At the r²SCAN with HSE06's shift level, amorphous Zr0.67Ta0.33O2.165 (remark: a learned potential made the glass) shows a theoretical Eg (Tauc) of 4.80 eV and a RI at 633 nm of 2.192.

At the r²SCAN with HSE06's shift level, amorphous Ti0.5Ge0.41Ta0.09O2.045 (remark: a learned potential made the glass) shows a theoretical Eg (Tauc) of 4.42 eV and a RI at 633 nm of 2.051.

According to r²SCAN+rVV10, amorphous Ta0.52Y0.37Si0.11O2.075 (remark: a learned potential made the glass) has a density (d) of 6.573 g cm⁻³, a Young modulus of 105 GPa, an average cation CN of 5.96, a mean bond length of 2.094 Å and a per-atom formation energy of -3.35 eV atom⁻¹.

At the r²SCAN with HSE06's shift level, amorphous As0.24Se0.4S0.36 (remark: a learned potential made the glass) shows a RI at 1550 nm of 2.488.

According to r²SCAN+rVV10, amorphous Si–B–N (46 at.% Si, 5 at.% B and 49 at.% N, mass density 2.811 g cm⁻³) (remark: a learned potential made the glass) has a Young modulus of 223 GPa, a ⟨CN⟩ of 3.57, a mean bond length of 1.836 Å, a per-atom formation energy of -0.819 eV atom⁻¹ and a hydrostatic pressure P of -3.0 GPa.

According to r2SCAN, amorphous Zr0.62La0.38O1.81 (remark: a learned potential made the glass) has a static dielectric constant of 23.1.

At the r²SCAN+rVV10 level, amorphous Ta0.67Si0.33O2.335 (remark: a learned potential made the glass) shows a density (d) of 5.787 g cm⁻³, a Young modulus of 79.2 GPa, an average cation CN of 5.03, a mean bond length of 1.857 Å and a per-atom formation energy of -2.99 eV atom⁻¹.

According to r²SCAN with HSE06's shift, amorphous Zn0.79In0.11Si0.1O1.155 (remark: a learned potential made the glass) has a RI at 633 nm of 1.974.

At the r²SCAN+rVV10 level, amorphous Hf0.5Al0.21Si0.18Nb0.11O1.95 (remark: a learned potential made the glass) shows a density (d) of 6.498 g cm⁻³, a Young modulus of 124 GPa, an average cation CN of 5.43, a mean bond length of 1.973 Å and a per-atom formation energy of -3.37 eV atom⁻¹.

According to r²SCAN with HSE06's shift, amorphous Zn0.49In0.35Ga0.16O1.25 (remark: a learned potential made the glass) has a RI at 633 nm of 2.101.

According to r²SCAN with HSE06's shift, amorphous Sn0.41Zn0.36Mg0.23O1.41 (remark: a learned potential made the glass) has a RI at 633 nm of 1.990.

At the r2SCAN level, amorphous Fe60Co22Hf18 (remark: a learned potential made the glass) shows a density (d) of 9.754 g cm⁻³, a ⟨CN⟩ of 12.5, a mean bond length of 2.669 Å and a per-atom formation energy of 0.0110 eV atom⁻¹.

According to HSE06, amorphous Ge0.25Sb0.24Te0.133Se0.377 (remark: a learned potential made the glass) has a theoretical band gap excluding tail states of 1.58 eV.

According to r²SCAN+rVV10, amorphous AlYHfSiOxNy (Al:Y:Hf:Si = 44:23:19:14, O:N = 92:8) (remark: a learned potential made the glass) has a density (d) of 4.943 g cm⁻³, a Young modulus of 131 GPa, an average cation CN of 5.16, a mean bond length of 2.010 Å and a per-atom formation energy of -3.27 eV atom⁻¹.

At the r²SCAN+rVV10 level, amorphous Ta0.88Si0.12O2.44 (remark: a learned potential made the glass) shows a density (d) of 6.818 g cm⁻³, a Young modulus of 85.4 GPa, an average cation CN of 5.32, a mean bond length of 1.918 Å and a per-atom formation energy of -3.01 eV atom⁻¹.

According to r2SCAN, amorphous Ta0.6La0.4O2.1 (remark: a learned potential made the glass) has a static dielectric constant of 19.8.

At the r²SCAN with HSE06's shift level, amorphous Ge38Se62 (remark: a learned potential made the glass; this method failed a lab check: Tauc gap, between like materials) shows a theoretical Eg (Tauc) of 1.29 eV.

At the r²SCAN+rVV10 level, amorphous Ga0.08Ge0.12Sb0.14Te0.66 (remark: a learned potential made the glass) shows a density (d) of 5.614 g cm⁻³, a Young modulus of 24.0 GPa, a ⟨CN⟩ of 2.80, a mean bond length of 2.771 Å and a per-atom formation energy of -0.0337 eV atom⁻¹.

According to r²SCAN with HSE06's shift, amorphous Si23S77 (remark: a learned potential made the glass) has a RI at 1550 nm of 1.853.

At the r2SCAN level, amorphous Ge0.28As0.23Te0.14Se0.35 (remark: a learned potential made the glass) shows a static dielectric constant of 15.8.

At the r²SCAN with HSE06's shift level, amorphous Zn0.52Ga0.22In0.2Sn0.06O1.27 (remark: a learned potential made the glass) shows a RI at 633 nm of 2.040.

According to r²SCAN+rVV10, amorphous Si–B–N (16 at.% Si, 57 at.% B and 27 at.% N, mass density 2.698 g cm⁻³) (remark: a learned potential made the glass) has a Young modulus of 291 GPa, a ⟨CN⟩ of 4.27, a mean bond length of 1.744 Å, a per-atom formation energy of -0.313 eV atom⁻¹ and a hydrostatic pressure P of 2.9 GPa.

According to r²SCAN with HSE06's shift, amorphous Y61Zr39 oxide (remark: a learned potential made the glass) has a theoretical Eg (Tauc) of 5.31 eV and a RI at 633 nm of 2.041.

According to r²SCAN+rVV10, amorphous Si86La14 oxynitride with 6% N (remark: a learned potential made the glass) has a density (d) of 2.912 g cm⁻³, a Young modulus of 70.1 GPa, an average cation CN of 4.31, a mean bond length of 1.807 Å and a per-atom formation energy of -2.94 eV atom⁻¹.

According to r²SCAN+rVV10, amorphous Sn0.45Zn0.39In0.16O1.53 (remark: a learned potential made the glass) has a density (d) of 6.354 g cm⁻³, a Young modulus of 116 GPa, an average cation CN of 5.25, a mean bond length of 2.059 Å and a per-atom formation energy of -1.71 eV atom⁻¹.

According to r2SCAN, amorphous La0.68Ti0.25Al0.07O1.625 (remark: a learned potential made the glass) has a static dielectric constant of 23.3.

At the r2SCAN level, amorphous Si0.9B0.1O1.95 (remark: a learned potential made the glass) shows a static dielectric constant of 3.63.

According to r²SCAN with HSE06's shift, amorphous As33Sb16Se51 (remark: a learned potential made the glass; this method failed a lab check: Tauc gap, between like materials) has a theoretical Eg (Tauc) of 1.28 eV.

According to r2SCAN, amorphous Co0.73B0.27 (remark: a learned potential made the glass) has a density (d) of 8.171 g cm⁻³, a ⟨CN⟩ of 12.0, a mean bond length of 2.367 Å and a per-atom formation energy of 0.00876 eV atom⁻¹.

According to r2SCAN, amorphous Hf74Al18La8 oxynitride with 25% N (remark: a learned potential made the glass) has a static dielectric constant of 19.2.

According to r2SCAN, amorphous Al0.7Ta0.3O1.8 (remark: a learned potential made the glass) has a static dielectric constant of 11.2.

At the r2SCAN level, amorphous Nb70La16Si14 oxide (remark: a learned potential made the glass) shows a static dielectric constant of 18.8.